- Ba1 Co1 La1 Mg2 in No. 123, neutral La vacancy (V$_{La}$), 30-atom supercell, elemental reference states: WC (remark: doubtful: it includes the strain energy of another functional's geometry) formation enthalpy 2.14 eV
- Ba2 Mg1 P2 in No. 72, neutral Mg vacancy (V$_{Mg}$), 30-atom supercell, elemental reference states: PET-MAD-S 1.6 (machine-learned potential) formation enthalpy 2.48 eV
- Ca1 Cd2 Cs2 Te4 in No. 12, neutral Te vacancy (V$_{Te}$) (3-fold site), 36-atom supercell, elemental reference states: LDA (remark: doubtful: it includes the strain energy of another functional's geometry) formation enthalpy 2.31 eV
- IrCo5 in Cm, neutral Co vacancy (site 1 of 5), 36-atom cell, Co-rich: PET-OMat-S (machine-learned potential) formation enthalpy 1.68 eV
- Au1 Pd5 in No. 12, neutral interstitial C atom (C$_{i}$), 36-atom simulation cell, Au-rich chemical potentials: r²SCAN formation enthalpy 0.74 eV
- Cl2 F2 Pd1 Rb2 in No. 25, neutral F vacancy (V$_{F}$), 28-atom supercell, elemental reference states: optPBE-vdW (remark: doubtful: it includes the strain energy of another functional's geometry) formation enthalpy 4.12 eV
- Al1 As1 B2 P2 in No. 36, neutral B antisite on the As site (B$_{As}$), 72-atom supercell, elemental reference states: LDA (remark: doubtful: it includes the strain energy of another functional's geometry) formation enthalpy 2.18 eV
- Mg3CdZn3O7 in Cm, neutral Mg vacancy (site 3 of 3), 28-atom cell, from the pure elements: HSE (remark: doubtful: it includes the strain energy of another functional's geometry) formation enthalpy 9.08 eV
- Lu1 O8 Sc1 Ta2 in No. 5, neutral O vacancy (V$_{O}$) (site 1 of 4), 24-atom supercell, elemental reference states: MACE-MPA-0 (machine-learned potential) formation enthalpy 5.90 eV
- CuRhSiS4 in Imma, neutral Rh vacancy, 56-atom cell, from the pure elements: r²SCAN formation enthalpy 4.15 eV
- Mo2 Pt1 Rh1 in No. 123, neutral Pt antisite on the Mo site (Pt$_{Mo}$), 32-atom supercell, elemental reference states: HSE (remark: doubtful: it includes the strain energy of another functional's geometry) formation enthalpy 0.23 eV
- Al2 As7 Ga1 In4 in No. 160, neutral native In interstitial (In$_{i}$), 42-atom supercell, elemental reference states: GGA-PBEsol (remark: doubtful) formation enthalpy 2.01 eV